Simulation summary

Task: estimate the r2SCAN+U result for rhombohedral BiMg2FeO6 (#146).
Answer: enthalpy of formation -2.01 eV per atom

Q: What does Boltzmann equation in r2SCAN, with Hg's mass set to 24.3 give for MgHgSi2As4 (I-4) (temperature: 300, grain: 50, mass of: Hg, mass: 24.3)?
A: The share of κ_lat due to interband phonon tunnelling at 300 K (r2SCAN, Boltzmann equation, mass substitution on one element) is 0.92 %, the four-phonon contribution to the total scattering rate of heat-carrying phonons at 300 K with one element's mass modified (BTE, r2SCAN) is 20.6 %, the phonon mean free path at 50% cumulative lattice thermal conductivity at 300 K (BTE, r2SCAN, one element's mass changed) is 115.6 nm, the a-axis lattice thermal conductivity κ_lat at 300 K with mass substitution on one element (r2SCAN, phonon BTE) is 9.75 W m-1 K-1, the κl,b (300 K, BTE, r2SCAN, mass substitution on one element) is 9.75 W m-1 K-1 and the κph ∥ c (300 K, phonon BTE, DFT-r2SCAN, modified mass for one element) is 8.11 W m-1 K-1.

Task: estimate the DFT-HSE06 result for orthorhombic MgZr2O5 (#63) (temperature: 600).
Answer: component of the lattice thermal conductivity tensor along c at 600 K (DFT-HSE06, BTE) 4.86 W m-1 K-1

Task: estimate the Meep, on r2SCAN result for Tm3InN (Pm-3m).
Answer: wire-grid polarizer extinction ratio at 365 nm 24.8 dB and transmittance of the wire-grid polariser at a wavelength of 365 nm 66 %

Q: What does DFT-r2SCAN give for rhombohedral Sc4GeS3 (#166)?
A: The enthalpy of formation is -1.82 eV per atom.

Q: What does a fit to the RPA's screening (on r2SCAN's bands) give for tetragonal ordered Sr0.5Ca0.5O2 (#123)?
A: The screening parameter is 1.48 Å⁻¹.

Task: estimate the DFT-r2SCAN result for orthorhombic BaY2S4 (#62).
Answer: K0 64 GPa

Task: estimate the r2SCAN+rVV10 result for the (010) facet of monoclinic CaGa6Te10 (#5).
Answer: surface energy per unit area 0.45 J/m2

Q: What does r2SCANh give for tetragonal BaCaTi2O6 (#123)?
A: The total magnetic moment per atom is 0.00 μ_B/atom.

Q: What does r2SCAN+D4, from the Fermi surface give for triclinic RhBi2?
A: The direction-averaged plasma frequency is 1.86 eV.

Q: What does r2SCAN+U give for monoclinic CaLaCrVO6 (#7)?
A: The theoretical Eg^dir is 1.25 eV and the theoretical band gap in the presence of spin-orbit coupling is 1.20 eV.

Q: What does Boltzmann equation in r2SCAN give for orthorhombic ordered Sn0.875Si0.125O2 (#71)?
A: The relative coherence contribution to the lattice thermal conductivity at 300 K (BTE, r2SCAN) is 4.00 %, the lattice thermal conductivity anisotropy ratio κ_max/κ_min at 300 K (BTE, r2SCAN) is 1.17, the κ_lat along the lowest-conductivity axis (T = 300 K, BTE, r²SCAN) is 15.40 W m-1 K-1, the r2SCAN BTE mode-averaged phonon linewidth normalized by frequency at 300 K is 1.40 % and the orientation-averaged phonon thermal conductivity at 300 K from r²SCAN Boltzmann transport calculations is 16.58 W m-1 K-1.

Q: What does DFT-r2SCAN give for Y2MgTe4 (Fd-3m)?
A: The mean linear thermal expansion coefficient at 300 K within the full quasi-harmonic approximation (r2SCAN) is 8.1 ppm/K and the fraction of the positive contribution to thermal expansion canceled by modes with negative Grüneisen parameters at 300 K (r2SCAN) is 19 %.

Task: estimate the DFT-r2SCAN result for rock salt BaS.
Answer: attenuation length at a wavelength of 30.4 nm from time-dependent DFT 122.3 nm, attenuation length at a wavelength of 58.4 nm from time-dependent DFT 7.9 nm, R(30.4 nm) from TDDFT 0.48 % and R(58.4 nm) from TDDFT 11.3 %

Task: estimate the DFT-r2SCAN result for tetragonal Ba4Hf3O10 (#139).
Answer: enthalpy of formation -3.58 eV per atom

Task: estimate the DFT-r2SCAN result for stannite-type Cu2CoSnS4.
Answer: Λ50 at 300 K (phonon BTE, r2SCAN) 159.3 nm and Γ_4ph/Γ_total of heat-carrying phonons at 300 K (r2SCAN, BTE) 15.0 %

Q: What does DFT-r2SCAN give for the (10-14) surface of NiGeO3 (R-3)?
A: The surface energy per unit area is 1.32 J/m2.

Task: estimate the DFT-r2SCAN result for Dy2Sn2O7 (Fd-3m).
Answer: crystallographic density Dx 8.00 g cm⁻³ and formation energy with respect to competing phases -71 meV atom⁻¹

Q: What does r2SCAN+rVV10 give for triclinic Sr3Ga4O9 (#2)?
A: The atomic volume is 14.9 A^3/atom.

Q: What does DFT-r2SCAN give for Nb4CrSi3 (I4/mcm)?
A: The largest local moment is 2.49 Bohr magnetons, the magnetic polarization J is 0.00 T, the absolute value of the spin polarization at EF is 0.00 % and the energetic preference for ferromagnetism over the lowest-lying alternative ordering is -290 meV per magnetic atom.

Task: estimate the DFT-r2SCAN result for rhombohedral LiCa2Al3 (#166).
Answer: r2SCAN electron-phonon resistivity at 300 K in the lowest-resistivity direction 17.37 μΩ·cm, resistivity ratio of the least conductive to the most conductive direction at the r2SCAN level 2.13, phonon contribution to the resistivity at 77 K (Ziman formula, r2SCAN meta-GGA) 2.46 μΩ·cm, phonon-limited temperature coefficient of resistivity α (r2SCAN, 300 K) 0.380 % per K, r2SCAN Drude scattering time τ at 300 K 9.6 fs and Drude plasma frequency calculated with r2SCAN 4.91 eV

Q: What does DFT-HSE06 give for orthorhombic SrGa2Te4 (#66)?
A: The κL along a at 300 K (HSE06, BTE) is 2.12 W m-1 K-1, the HSE06-BTE κl ∥ b at 300 K is 1.01 W m-1 K-1, the component of the lattice thermal conductivity tensor along c at 300 K (DFT-HSE06, BTE) is 1.01 W m-1 K-1, the phonon mean free path at 50% cumulative lattice thermal conductivity at 300 K (BTE, HSE06) is 17.8 nm, the Tr(κL)/3 of the isotope-pure crystal at 300 K from the phonon Boltzmann equation with HSE06 is 1.40 W m-1 K-1 and the fractional four-phonon scattering rate Γ4/Γ_tot of heat-carrying phonons at 300 K from the HSE06 Boltzmann transport equation (BTE) is 9.0 %.

Task: estimate the DFT-r2SCAN result for Ca3GdTe4 (Pmmm).
Answer: attenuation length at a wavelength of 30.4 nm from time-dependent DFT 24.2 nm, attenuation length at a wavelength of 58.4 nm from time-dependent DFT 66.8 nm, R(30.4 nm) from TDDFT 0.64 % and R(58.4 nm) from TDDFT 0.77 %

Task: estimate the vdW-DF-cx result for rhombohedral Sb2TeS2 (#160).
Answer: enthalpy of formation -0.23 eV per atom

Q: What does HSE06, on the structure from r2SCAN+U give for monoclinic Y2W2O7 (#12)?
A: The high-frequency dielectric constant ε∞ is 6.17.

Task: estimate the DFT-r2SCAN result for hexagonal Ta3AlB8 (#191).
Answer: enthalpy of formation -0.52 eV per atom

Task: estimate the DFT-r2SCAN result for tetragonal MgZrAg (#129).
Answer: crystallographic density Dx 6.06 g cm⁻³, formation energy with respect to competing phases 4 meV atom⁻¹, crystal binding energy relative to isolated atoms 3.56 eV per atom and Fermi-level density of states 0.32 per eV per atom

Q: What does DFT-r2SCAN give for the (20-21) facet of hexagonal TmRh6Si4 (#187)?
A: The surface energy per unit area is 1.96 J/m2.

Task: estimate the DFT-r2SCAN result for orthorhombic K2Zn6O7 (#58).
Answer: K0 98 GPa

Q: What does r2SCAN+U give for triclinic LaBi3Ni4O12 (#1)?
A: The crystallographic density Dx is 8.38 g cm⁻³ and the formation energy with respect to competing phases is 36 meV atom⁻¹.

Task: estimate the r2SCAN, from the optical spectrum result for tetragonal CaCu9Cd2 (#127).
Answer: conduction-electron plasma energy 5.67 eV

Q: What does r2SCAN+rVV10 give for Ba3Zn2As4 (C2/m)?
A: The crystallographic density Dx is 5.62 g cm⁻³, the formation energy with respect to competing phases is 3 meV atom⁻¹, the crystal binding energy relative to isolated atoms is 3.54 eV per atom and the Fermi-level density of states is 0.09 per eV per atom.